Calculated properties

formula	symmetry	case	method	result
AgBaF6	C2/m	-	DFT (PBEsol)	b lattice parameter 7.655 Å; lattice parameter c 4.820 Å; D_calc 5.052 g/cc; nearest-neighbor distance averaged over all atoms 2.068 Å; conventional unit cell angle β 103.4 °
Zr3Pd3Al2Ga	Amm2	Amm2 order with 33% unlike pairs	DFT (PBEsol)	electronic DOS in a window of about ±0.4 eV centered on the Fermi energy 0.514 states/eV per atom
Al2InYN4	C2/m	-	HSE06+BSE	RI at 589 nm (incl. excitons) 2.779
GaMnO3	P63/mmc	-	WC	net magnetic moment μ 0.80 μB/atom
CeSeF	P63/mmc	-	r2SCAN meta-GGA	net magnetic moment μ 0.33 μB/atom
CsKI2O6	Pm	+1.5% biaxial strain in the (001) plane, other dimensions held	HSE06 hybrid DFT	nearest-neighbor distance averaged over all atoms 2.050 Å; shortest K–X distance (X in the first shell) 2.913 Å; distance from K to its farthest first-shell neighbor 3.760 Å
NiGeF4	C2/c	-	DFT (PBEsol)	maximum spin magnetic moment on a single atom 1.655 Bohr magnetons
Ti6PdSn	R-3	-	r2SCAN meta-GGA	electronic DOS in a window of about ±0.4 eV centered on the Fermi energy 1.128 states/eV per atom
ScAu2AsSe4	I-4	-	DFT (PBEsol)	V/N 26.3 Å³ per atom
ZnSnEu3Te5	R3m	biaxially strained by +3% in the (0001) plane	DFT (PBEsol)	length of lattice vector a 4.531 Å; lattice parameter c 52.75 Å; D_calc 6.788 g/cc; nearest-neighbor distance averaged over all atoms 3.128 Å; shortest Zn–X distance (X in the first shell) 2.970 Å; distance from Zn to its farthest first-shell neighbor 3.003 Å
WC-type MoP	-	biaxially strained by +1% in the (11-20) plane	DFT-LDA	electronic DOS in a window of about ±0.2 eV centered on the Fermi energy 0.412 states/eV per atom; avg. Fermi velocity v_F 5.965 10⁵ m/s
AgAl5	Pmma	-	PET-OMat-S (machine-learned potential)	V/N 17.0 Å³ per atom